DFT results

DFT (r2SCAN) predicts that ScSn₃ (Cmcm, #63) has a theoretical bandgap energy of 0.0 eV.
DFT (r2SCAN) predicts that ScPtSi₃ (P2/m, #10) has a volume per atom of 17 Å³/atom.
DFT (r2SCAN) gives ZrSiSe (P4/nmm) a mean Zr Bader volume of 13.6 Å3, a mean Si Bader volume of 18.0 Å3 and a mean Se Bader volume of 25.1 Å3.
DFT (r2SCAN) gives Mn₂PdCuN (P4/mmm, #123) a mean Mn Bader volume of 10.5 Å3, a mean Pd Bader volume of 19.9 Å3, a mean Cu Bader volume of 11.0 Å3 and a mean N Bader volume of 9.3 Å3.
r2SCAN+rVV10 shifted to the HSE06 gap predicts that Rb₂GeBr₅Cl (I4mm, #107) has a theoretical energy difference ΔE (absorption onset minus band gap) of 0.64 eV, a threshold energy for direct absorption of 10 per micrometer of 3.17 eV, an α_dir(589 nm) of 0.30 per μm and an ideal solar conversion efficiency of a 0.5 micron thick PV cell without phonon-assisted absorption of 13.5 %.
r2SCAN+rVV10 gives C6H20I4N2O2Pb (P21/c) an elastic stiffness C46 of 1.5 GPa.
DFT (r2SCAN) predicts that Mo₃MnB₄ (Pmm2, #25) has a modulus of elasticity in shear of 202 GPa, a Young's modulus of 491 GPa, a Poisson ratio (ν) of 0.22, a density of 8.07 g/cm³, a modulus of hydrostatic compression of 290 GPa and a universal anisotropy index (5G_V/GR + KV/KR − 6) of 0.07.
DFT (r2SCAN) predicts that Ti3B3N (Cmcm) has a closest B–B contact distance of 1.75 angstrom, a nearest-neighbour Ti–N distance of 1.98 angstrom and a nearest-neighbour Ti–B distance of 2.30 angstrom.
r2SCAN+rVV10 gives TlLaS₂ (R3̄m, #166) a formation energy relative to the convex hull of 8 meV/atom, a cohesive energy of 4.92 eV/atom, a density of 5.86 g/cm³ and a DFT+SOC formation energy of -1.698 eV/atom.
DFT (r2SCAN) gives ScPd₂Sb (Pmmn, #59) a nearest-neighbour Sc–Pd distance of 2.78 angstrom and a nearest-neighbour Pd–Sb distance of 2.80 angstrom.
r2SCAN+rVV10 predicts that Cs₂RbInCl₆ (Pmmn, #59) has a theoretical bandgap energy of 4.3 eV.
r2SCAN+rVV10 predicts that C₁₆H₈Cl₂N₂O₂S₂ (P1̄, #2) has an elastic stiffness C11 of 20.6 GPa, an elastic stiffness C12 of 12.3 GPa, an elastic stiffness C13 of 15.8 GPa, an elastic stiffness C22 of 62.8 GPa, an elastic stiffness C23 of 11.4 GPa and an elastic stiffness C33 of 22.5 GPa.
r2SCAN+rVV10 gives C₁₉H₁₆ClNO (P1̄, #2) a N quadrupolar coupling constant CQ (absolute value) of 4.38 MHz, a position of the highest-frequency peak in the nitrogen NQR spectrum of 3.40 MHz, a Cl-site Vzz of 34.6 ×10²¹ V/m², an EFG asymmetry parameter η at the Cl site of 0.10, a Cl quadrupolar coupling constant CQ (absolute value) of 68.3 MHz and a position of the highest-frequency peak in the chlorine NQR spectrum of 34.2 MHz.
DFT (r2SCAN) gives Cd₂P₃I (C2/c, #15) an elastic stiffness C44 of 28.5 GPa, an elastic stiffness C55 of 23.6 GPa, an elastic stiffness C66 of 34.8 GPa, an elastic stiffness C15 of -2.7 GPa, an elastic stiffness C25 of -2.8 GPa and an elastic stiffness C35 of -3.2 GPa.
r2SCAN+rVV10 shifted to the HSE06 gap predicts that C₁₆H₂₀INO₂ (P1̄, #2) has a refractive index at 589 nm in a direction 5° from the a axis of 1.67, a n(589 nm) at 41° from the b axis of 1.89 and an index of refraction at 589 nm for light polarized 30° from the c-axis of 2.82.
DFT (r2SCAN) gives Zn₈TeSe₇ (F4̄3m, #216) an average partial charge on zinc by Bader partitioning of 0.80 e, an average partial charge on tellurium by Bader partitioning of -0.60 e and an average partial charge on selenium by Bader partitioning of -0.83 e.
r2SCAN+rVV10 gives Bi(HSeO3)(SeO3) (Cmc21) a bulk modulus B of 14 GPa.
r2SCAN+rVV10 predicts that Hg₃ZnTe₄ (I4̄2m, #121) has a theoretical electronic band gap Eg with SOC included of 0.00 eV.
DFT (r2SCAN) gives Y₃ScMg₆ (P2₁/m, #11) a net magnetization of 0.0 μB/atom.
DFT (r2SCAN) gives YCu2PuO2S2 (P4mm) a magnetic moment at the Pu site of 4.30 Bohr magnetons.
r2SCAN shifted to the HSE06 gap predicts that KV₂O₄(IO₃)₃ (Ima2, #46) has a threshold energy for direct absorption of 1 per micrometer of 2.86 eV, a theoretical energy difference ΔE (absorption onset minus band gap) of 0.05 eV, a threshold energy for direct absorption of 10 per micrometer of 3.22 eV, an α_dir(589 nm) of 0.00 per μm and an ideal solar conversion efficiency of a 0.5 micron thick PV cell without phonon-assisted absorption of 6.2 %.
r2SCAN with spin–orbit coupling gives KCaAsO₄ (Cmcm, #63) a SOC-induced valence-band spin splitting of 0.00 meV, a linear-in-k valence-band spin-splitting parameter of 0.00 eV Å, an energy separation of the spin-split conduction bands of 0.00 meV and a conduction-band spin-splitting coefficient α of 0.00 eV Å.
DFT (r2SCAN) gives CoNi₆Sn (P6̄m2, #187) an electronic DOS at the Fermi energy of 1.08 per eV per atom.
DFT (r2SCAN) predicts that La₄CAs (C2/c, #15) has a ρλ along the worst axis of 51.7 ×10⁻¹⁶ Ω m² and a degree of transport spin polarisation of 17 %.